Within PBEsol, the (0 0 1) facet of orthorhombic Zr₂HfN₃ (#71) (4.8 Å thin film) is found to have a DOS within ~0.2 eV of E_F of 0.617 states/eV per atom.